{"formula": "an isolated pair of neutral C and Te atoms", "case": "lowest electronic state found, head-on collision, by centre-of-mass energy", "xc": "scalar-relativistic MP2", "remark": "not checked against measurements", "classical turning point at 1000 eV [Å]": 0.4339, "classical turning point at 3000 eV [Å]": 0.2746}
{"formula": "beta-Si₃N₄", "case": "vacant nitrogen site complexed with boron incorporated on the silicon sublattice, charge +2, on the N site with 3 Si at 1.73 Å", "xc": "r2SCAN", "mean QTAIM charge q(N) of 2 atoms 3.3 Å from the centre of the defect [e]": -2.30, "mean QTAIM charge q(Si) of 2 atoms 3.4 Å from the centre of the defect [e]": 3.08, "mean QTAIM charge q(N) of 2 atoms 3.8 Å from the centre of the defect [e]": -2.30, "Bader partial charge q on one nitrogen atom lying 3.9 Å from the defect center [e]": -2.29}
{"formula": "aqueous cleavage of the Si-C bond of Si(OH)3-CH2SiH3 (a cluster model of SiC or SiCO) by OH⁻ with N(CH3)4⁺", "case": "3 further explicit waters, etchant at 1 mol/L, its parts already together, associative path", "xc": "PBE0-D3(BJ)/SMD//B3LYP-D4", "remark": "this method missed its lab check", "relative Gibbs energy of the pre-reactive complex (25 °C, separated reactants as zero) [kJ mol⁻¹]": -17.9, "G_rel of the 1st TS (forming Si–O bond, 25 °C, zero at separated reactants) [kJ mol⁻¹]": 49.8, "Gibbs free energy of the intermediate (adduct) relative to the separated reactants at 25 °C [kJ mol⁻¹]": 27.3, "Gibbs free energy of TS2 (Si–C bond cleavage with H transfer) relative to the separated reactants at 25 °C [kJ mol⁻¹]": 91.2, "free energy of the product complex with respect to the isolated reactants at 25 °C [kJ mol⁻¹]": -91.5}
{"formula": "IrF₃* → IrF₂* + F* on Al/Ir-terminated IrAl(110)", "xc": "harmonic transition-state theory on rev-vdW-DF2", "remark": "this method missed its lab check on barriers; further bonds break past the saddle", "log10 k_fwd (s⁻¹) at 200 °C": 7.7, "log10 k_fwd (s⁻¹) at 300 °C": 8.8, "log10 k_fwd (s⁻¹) at 400 °C": 9.5, "log10 of the reverse rate coefficient in s⁻¹ per surface site at 300 °C, for unit coverages of the reacting species": 7.6}
{"formula": "clean (110) surface of tungsten", "case": "trimethylaluminium adsorbed on a full inhibitor layer of acetic acid (bound by AcOH → C2H3O2* + ½ H2; 7.4 per nm²), 1.48 nm² cell, gas at 10 Pa", "xc": "transition-state theory on optB88-vdW//r²SCAN+rVV10", "remark": "not checked against measurements; with estimated vibrations", "common logarithm of the fraction of sites occupied by the intact molecule at equilibrium at 250 °C, disregarding reactions": -2.8}
{"formula": "Si(100)-(2×1) surface with every surface dimer terminated by one H per atom", "case": "etch step (*Ge)2(*GeH)SiH + H2O2(g) → (*Ge)(*GeH)SiH(OH) + *Ge(OH) (H2O2 breaking the Si-Ge back bond; Ge in place of three of the site's Si neighbours), 1.18 nm² cell", "xc": "r²SCAN+rVV10", "change in zero-point energy on adsorption, before reaction [eV]": 0.03, "reaction ZPE change, ΔZPE_rxn (product minus separated reactants) [eV]": 0.07}
{"formula": "aqueous-phase ligand exchange [Ga(CH₃N₅)(OH)(H₂O)₄]²⁺ + CH₂N₅⁻ → [Ga(CH₃N₅)₂(OH)₂(H₂O)₂]⁺ + H₂O", "case": "ligand, in any protonation state: 5-aminotetrazolate", "xc": "ωB97M-V/SMD//B3LYP-D4 with no outer waters", "remark": "this method missed its lab check; the method's mean absolute error on like measurements is 8.1 log units", "log stability constant (log₁₀ K) at 25 °C": 8.9, "Δ_rG° at 25 °C [kJ mol⁻¹]": -51.1}
{"formula": "Si₃H₈(a) → SiH₃SiH₂SiH₂(a) + H(a) on the Si-terminated (111) face of TiSi₂, Strukturbericht C54", "xc": "rev-vdW-DF2", "remark": "it probably has a faster way to split", "Si–H distance in the transition state, breaking bond [Å]": 1.82, "modulus of the imaginary harmonic frequency of the transition structure on a rigid slab [1/cm]": 486, "q_Bader(ads) at the TS [e]": -0.56, "zero-point energy contribution to the forward activation barrier [eV]": -0.03}
{"formula": "clean m-ZrO₂(1̄11)", "case": "surface O atom (bonded to 2 Zr, and to Mo of the adsorbate; 0.2 Å above the adsorbate-free surface's top heavy atom) beside the adsorbed product of the step MoO2Cl2 → MoO2Cl* + Cl*, coverage 0.75 per nm²", "xc": "PBEsol ΔSCF on r²SCAN+rVV10 geometries", "remark": "its lab check passed, but had no case like this; the product may have lower forms", "oxygen 1s ionisation energy referred to the adsorbate-free surface's vacuum level after calibration against a single measured line [eV]": 536.29, "O 1s chemical shift referenced to the substrate's own O 1s line [eV]": 0.95}
{"formula": "monoclinic Hf₀.₅Zr₀.₅O₂ (P21/c) missing 1.56% of its O atoms, with the resulting vacancies uncompensated", "case": "clamped to the polar phase's (111) plane at -2% biaxial strain, in its own lowest orientation, one quasi-random Hf16Zr16O63 cell", "xc": "r2SCAN", "remark": "not checked against measurements; the monoclinic phase is strongly distorted", "min(a_pc, b_pc, c_pc) [Å]": 5.053, "length of the middle pseudocubic axis [Å]": 5.172, "long-axis lattice parameter of the pseudocubic cell [Å]": 5.369}
{"formula": "HfRuP", "sg": "P-62m", "case": "r2SCAN structure", "xc": "r²SCAN + SOC + Boltzmann transport with a constant mean free path", "remark": "not checked against measurements", "transverse orbital magnetoresistance ratio averaged over three axes for field times mean free path of 100 T nm [%]": 2.5, "transverse orbital magnetoresistance ratio averaged over three axes for field times mean free path of 1000 T nm [%]": 56, "orbital contribution to the longitudinal magnetoresistance at Bλ = 100 T nm, averaged over x, y and z [%]": 1.1, "orbital contribution to the longitudinal magnetoresistance at Bλ = 1000 T nm, averaged over x, y and z [%]": 24}
{"formula": "aqueous conversion of [Ta(HCO3)(OH)4(H2O)] (distorted octahedral, singlet, ligand bound by 1 O, protonated at O) to [Ta(CO3)(OH)3(H2O)2] (pentagonal bipyramidal, singlet, ligand bound by 2 O)", "case": "balanced by liquid water; ligand, in any protonation state: carbonate", "xc": "LC-ωPBE-D3(BJ)/SMD//B3LYP-D4 with no outer waters", "remark": "not checked against measurements", "standard Gibbs energy change (ΔG°, 25 °C) [kJ mol⁻¹]": 8.4}
{"formula": "the gas-phase dissociative electron attachment e⁻ + SnCl3(NCO) → SnCl3⁻ + NCO", "xc": "r²SCAN-D4//ωB97X-D3(BJ)", "remark": "not checked against measurements", "thermochemical threshold at 0 K [eV]": -0.68}
{"formula": "Cl at the coincidence interface of Cu(111) with N-terminated WC-type TaN(0001)", "case": "substituting for Cu 1.4 Å from the interface plane, one solute atom per 0.66 nm², matched at 4:3 surface cells, rotated by 30°, TaN strained by -0.6% and -0.6%", "xc": "r2SCAN", "remark": "not checked against measurements; an idealized interface, with no sites tried inside the TaN", "ΔE_seg (bulk Cu substitutional reference, negative = exothermic segregation) [eV]": -0.24}
{"formula": "AlN(10-10), with one F on each top Al and one H on each top N", "case": "surface Al atom (bonded to F and 3 N; 1.6 Å below the surface's top heavy atom; one of 6 alike)", "xc": "r²SCAN+rVV10", "interatomic distance between bonded Al and F atoms [Å]": 1.66, "interatomic distance between bonded Al and N atoms [Å]": 1.89}
{"formula": "clean Ge(001)-2×1 terminated by a monolayer of Si", "case": "reaction Ge2H6(g) → GeH3* + GeH3* (dissociative adsorption; the two halves go to facing atoms of two dimer rows) at whichever two nearby dimer atoms give the lowest path (bare Si and bare Si), 2.56 nm² cell", "xc": "transition-state theory on r²SCAN+rVV10", "remark": "this method missed its lab check on barriers; a state with two lone dangling bonds may have a lower, spin-polarized form", "log10(rate/s⁻¹) per free site from the gas at 1 Torr, 300 °C": 1.9, "log10(rate/s⁻¹) per free site from the gas at 1 Torr, 400 °C": 1.9, "log10(rate/s⁻¹) per free site from the gas at 1 Torr, 500 °C": 1.9, "log10 k (s⁻¹) for barrier crossing from the adsorbed state, 300 °C": 7.4, "log10 k (s⁻¹) for barrier crossing from the adsorbed state, 400 °C": 8.2, "log10 k (s⁻¹) for barrier crossing from the adsorbed state, 500 °C": 8.7}
{"formula": "tetragonal HfSiO₄", "sg": "I4₁/amd, no. 141", "case": "vacant silicon site, charge -2, spin 1, about C2 symmetry, nucleus: Si with 4 O at 1.62 to 1.63 Å, 3.73 Å from the atom with the most spin, mean of 2 alike", "xc": "HSE06", "remark": "this charge is never the stable one", "local spin population from Voronoi analysis [electrons]": 0.009, "s-projected spin magnetization within the atom's PAW sphere [electrons]": 0.003, "p-orbital spin population in the atom's PAW sphere [electrons]": 0.006, "integrated d spin density inside the atomic PAW sphere [electrons]": 0.003}
{"formula": "amorphous In-Ga-Zn-O (In:Ga:Zn = 5:1:3)", "case": "O atom (bonded to 1 In and 3 Zn at 1.93 to 2.16 Å), defect-free, quenched sample 4", "xc": "HSE06 on r²SCAN geometries", "remark": "such values missed their lab check; a learned potential made the glass", "C_Q (e²qQ/h) of ¹⁷O [MHz]": -2.38}
{"formula": "gas-phase reaction Li(dmap) + H2O → Li(OH) + Hdmap", "case": "dmap: 1-dimethylamino-2-propoxo", "xc": "transition-state theory on r²SCAN-D4//PBE0-D3(BJ)", "remark": "not checked against measurements; the saddle lies below the separated products; the reactants first form a complex; the barrier from the reactants' complex may be much higher", "log10 of the reaction frequency per molecule (s⁻¹) in 100 Pa of co-reactant at 200 °C": 2.6, "log10 of the reaction frequency per molecule (s⁻¹) in 100 Pa of co-reactant at 300 °C": 3.4, "log10 of the reaction frequency per molecule (s⁻¹) in 100 Pa of co-reactant at 400 °C": 4.0}
{"formula": "breakdown of CH₃C already adsorbed on ruthenium (101̄1) into CH₃* and adsorbed C", "xc": "r²SCAN+rVV10//rev-vdW-DF2", "remark": "the same calculation in rev-vdW-DF2 missed its lab check", "E_a from the adsorbed reactant [eV]": 1.32}
{"formula": "a free-standing (101) film of 6 cation layers cut from rutile (P42/mnm) GeO2", "case": "2×1 cell, with 5 H2O taken up on each face per 46 Å² cell", "xc": "LDA on r²SCAN+rVV10 geometries", "remark": "not checked against measurements; some molecules are loosely bound and turn easily; sensitive to the arrangement of H", "absolute vacuum-level difference between the two surfaces [eV]": 0.00}
{"formula": "gas-phase dissociative electron attachment e⁻ + GeCl3(OMe) → GeCl2(OMe) + Cl⁻", "xc": "B2GP-PLYP-D3(BJ)//ωB97X-D3(BJ)", "remark": "not checked against measurements", "thermochemical threshold at 0 K [eV]": 0.36}
{"formula": "MgO", "sg": "Fm-3m", "case": "C on Mg's site", "xc": "r2SCAN", "Bader charge of the C atom in charge state +2 [e]": 2.31, "Bader charge of the C atom in charge state +1 [e]": 1.56, "Bader charge of the C atom in charge state 0 [e]": 1.04, "Bader charge of the C atom in charge state -2 [e]": -0.27}
{"formula": "cyclo[CH₂CH₂CH₂CH₂CH₂CH₂CH₂CH₂] adsorbate on the Al-terminated θ-CuAl₂(001) facet", "xc": "optB88-vdW//rev-vdW-DF2", "remark": "the same calculation in rev-vdW-DF2 missed its lab check on binding energies", "harmonic-oscillator adsorption free energy at 10 Pa, 200 °C [eV]": 0.55, "harmonic-oscillator adsorption free energy at 10 Pa, 300 °C [eV]": 0.80, "harmonic-oscillator adsorption free energy at 10 Pa, 400 °C [eV]": 1.04}
{"formula": "SiGe (F-43m) with P on 6.25% of the Si sites (1.5×10²¹ cm⁻³)", "case": "ordered alloy, periodic array of neutral dopants, at the undoped r2SCAN lattice, no spin-orbit coupling", "xc": "TASK on r²SCAN geometries", "remark": "the same calculation in HSE06 missed its lab check", "calculated shift in band-gap energy when the undoped host is given as many electrons, balanced by a uniform positive background charge [eV]": -0.048}
{"formula": "bulk LaCl3", "sg": "P63/m", "case": "etch reaction LaCl3(s) + 2 PMe3(g) → LaCl3(PMe3)2(g)", "xc": "r²SCAN+rVV10", "overall reaction energy per atom removed [eV]": 1.25}
{"formula": "barium-doped ZrO₂ in the polar Pca2_1 phase, Ba on 3.12% of cation sites with compensating V_O on 1.56% of O sites", "case": "(111) film at +2% biaxial strain, one quasi-random Zr31BaO63 cell, uniform polarization reversal with the polar and spacer layers swapping roles", "xc": "r²SCAN+rVV10", "mean anion displacement relative to the cations [Å]": 0.498, "effective charge of an anion over its travel [e]": -1.96}
{"formula": "Ni in fcc Cu: grain-boundary diffusion, Σ9 (221)[11̄0] symmetric tilt", "xc": "r2SCAN", "remark": "this method missed its lab check", "E_a along [11̄0], with any defect formation energy included [eV]": 1.16, "E_a along [114̄], with any defect formation energy included [eV]": 1.16, "activation energy difference relative to bulk diffusion, along the easiest direction [eV]": -1.12, "Q_gb,min − Q_bulk + E_seg [eV]": -1.13}
{"formula": "antipolar Pbca phase of ZrO₂ with 6.25% Ti substitution on the cation sublattice", "case": "clamped to the polar phase's (111) plane at -2% biaxial strain, in its own lowest orientation, one quasi-random Zr30Ti2O64 cell", "xc": "PBEsol", "remark": "not checked against measurements", "min(a_pc, b_pc, c_pc) [Å]": 4.972, "length of the middle pseudocubic axis [Å]": 5.024, "long-axis lattice parameter of the pseudocubic cell [Å]": 5.198}
{"formula": "β-Ga₂O₃", "sg": "C2/m, no. 12", "case": "nitrogen incorporated on the oxygen sublattice, charge 0, spin 1/2, on the O site with 3 Ga at a mean 1.87 Å, about Cs symmetry, nucleus: Ga with 6 O at 1.94 to 2.09 Å, 3.47 Å from the atom with the most spin", "xc": "HSE06", "remark": "the isotropic part lacks core polarization", "smallest-magnitude principal value of the ⁶⁹Ga hyperfine tensor [MHz]": -4.08, "intermediate-magnitude principal value of the ⁶⁹Ga hyperfine tensor [MHz]": -5.19, "largest-magnitude principal value of the ⁶⁹Ga hyperfine tensor [MHz]": -5.19}
{"formula": "hydroxylated anatase TiO₂(001) at 4.7 terminal OH per 100 Å² after adsorbing 4.7 HF per 100 Å²", "case": "removal of one surface atom as H2O(g), 1.28 nm² cell", "xc": "RPBE//r²SCAN+rVV10", "remark": "not checked against measurements; a rebuilt layer, which a real surface needn't reach; an upper bound", "lowest removal energy found among the sites, with any ligands supplied by the surface [eV]": 0.48}
{"formula": "4H-SiC", "sg": "P6₃mc, no. 186", "case": "boron interstitial defect, 4H polytype, charge +1, no free-carrier scattering, averaged over directions", "xc": "r²SCAN + T-matrix and Boltzmann transport", "remark": "this method missed its lab check on dopants that give free carriers; the defect's scattering is probably a little low", "300 K lattice thermal conductivity at a defect density of 1E17 cm-3 [W/(m K)]": 428, "phononic thermal conductivity at 300 K with 1 × 10¹⁸ defects per cubic centimeter [W/(m K)]": 423, "phonon thermal conductivity at 300 K and a defect density of 1 × 10¹⁹ cm⁻³ [W/(m K)]": 387, "lattice thermal conductivity κ_L (300 K, 1e20 defects/cm³) [W/(m K)]": 270, "lattice thermal conductivity at 300 K for a defect concentration of 1 × 10²¹ cm⁻³ [W/(m K)]": 144}